First-principles data

VHfS2Se2 in Pm, No. 6, isolated sheet, 2 layers thick / rVV10 / cleaving energy: 0.45 J m-2
CoFeTe4 in P2/m, No. 10, isolated sheet, layer number N = 1 / r²SCAN+rVV10 / cleaving energy: 0.52 J m-2
Re2SSe3 in P-1, No. 2, isolated sheet, 3 layers thick / rVV10 / cleaving energy: 0.46 J m-2
AgScP2Se6 in P-31c, No. 163, isolated sheet, 3 layers thick / MACE-MPA-0+D3(BJ) (machine-learned potential) / cleaving energy: 0.40 J m-2
Hf2S2SeTe in Pm, No. 6, isolated sheet, layer number N = 1 / PET-OMat-S+D3(BJ) (machine-learned potential) / cleaving energy: 0.40 J m-2
WNbS3Se in Pm, No. 6, isolated sheet, 2 layers thick / r²SCAN+D3(BJ) / cleaving energy: 0.53 J m-2
Sb2SeTe2 in P-1, sheet, 1 layer / r²SCAN+D3(BJ) / cleaving energy: 0.32 J m-2
AlSe in P63mc, sheet, 1 layer / PET-MAD-S 1.6+D3(BJ) (machine-learned potential) / cleaving energy: 0.26 J m-2
Sn2NiF6 in P-3, sheet, 2 layers / rVV10 / cleaving energy: 0.55 J m-2
NbSe2Br2 in C2/m, No. 12, isolated sheet, 2 layers thick / r²SCAN+D3(BJ) / cleaving energy: 0.28 J m-2
NiCo2Te6 in P-31m, No. 162, isolated sheet, 2 layers thick / rVV10 / cleaving energy: 0.71 J m-2
tetragonal BiOCl in P4/nmm, sheet, 1 layer / rev-vdW-DF2 / cleaving energy: 0.38 J m-2
Pd3V2S8 in P-3m1, sheet, 2 layers / r²SCAN+D3(BJ) / cleaving energy: 0.48 J m-2
TlLiCl4 in C2/m, No. 12, isolated sheet, 2 layers thick / rVV10 / cleaving energy: 0.24 J m-2
SnSe2 in R-3m, No. 166, isolated sheet, layer number N = 1 / HSE06+D3 / cleaving energy: 0.20 J m-2
PbMnBr4 in P2/m, sheet, 3 layers / r²SCAN+D3(BJ) / cleaving energy: 0.20 J m-2
InSe2 in C2/m, No. 12, isolated sheet, 2 layers thick / r²SCAN+D3(BJ) / cleaving energy: 0.31 J m-2
NbS2 in P-6m2, No. 187, isolated sheet, 2 layers thick / rVV10 / cleaving energy: 0.46 J m-2
Li2TeCl6 in P-31m, No. 162, isolated sheet, 2 layers thick / r²SCAN+D3(BJ)-ATM / cleaving energy: 0.16 J m-2
HfZrTiS6 in Cm, sheet, 2 layers / PET-OMat-S+D3(BJ) (machine-learned potential) / cleaving energy: 0.45 J m-2
Zr2Hf3S4Se6 in Cm, No. 8, isolated sheet, 2 layers thick / rVV10 / cleaving energy: 0.40 J m-2
GaSF in R3m, No. 160, isolated sheet, 4 layers thick / rVV10 / cleaving energy: 1.11 J m-2
Sb2SSeTe in C2/m, No. 12, isolated sheet, 3 layers thick / rVV10 / cleaving energy: 0.39 J m-2
GaInSe2 in Imm2, No. 44, isolated sheet, layer number N = 1 / r²SCAN+D3(BJ) / cleaving energy: 0.27 J m-2